Crystal; Space group; Method; Result
Cs3In2Bi3; Cmcm; r2SCAN+rVV10; "average Bader charge of Cs 0.67 e; average Bader charge of In 0.22 e; average Bader charge of Bi -0.82 e"
PtCu2Zn; Pmmn; r2SCAN meta-GGA; "reflectance (λ = 450 nm) 56 %; reflectance (λ = 550 nm) 63 %; reflectance (λ = 633 nm) 64 %; reflectance (λ = 650 nm) 64 %"
Mn3GeS7; P1; HSE06 hybrid DFT; calculated VBM–CBM gap 0.95 eV
Ti4Fe3Co; Pmmm; r2SCAN meta-GGA; "real part of the dielectric constant at a wavelength of 633 nm 8.7; absorptive part ε_2 of the complex permittivity for 633 nm light 28"
RbBeBr3; C2/m; r2SCAN+rVV10; "average Bader charge of Rb 0.86 e; average Bader charge of Be 1.69 e; average Bader charge of Br -0.85 e"
CaRu2Ga3; P6/mmm; r2SCAN meta-GGA; "CIELAB lightness L* 70; CIELAB a* (+ red, − green) -3; b* value 1; C*_ab 3"
ScRuZn; Imma; r2SCAN meta-GGA; "smallest zinc–zinc separation d_min 2.50 Å; d_NN(Ru–Zn) 2.58 Å; d_NN(Sc–Ru) 2.99 Å"
Tl5Mn3Cl12; P-62m; r2SCAN+U+rVV10; E_form -1.33 eV/atom
Li2Cr2TiS6; C2/m; r2SCAN meta-GGA; "distance to the convex hull 7 meV/atom; cohesive energy per atom 4.30 eV/atom; ρ 3.14 g/cc"
CaEu3Nb2O9; P-3m1; r2SCAN meta-GGA; "distance to the convex hull 66 meV/atom; cohesive energy per atom 6.28 eV/atom; ρ 6.43 g/cc"
YScFe4B4; P4/mmm; r2SCAN meta-GGA; "smallest boron–boron separation d_min 1.84 Å; d_NN(Fe–B) 2.09 Å; d_NN(Sc–B) 2.59 Å; d_NN(Y–B) 2.75 Å"
Ca6AgZn5; Cmmm; r2SCAN meta-GGA; DOS at E_F 0.63 per eV per atom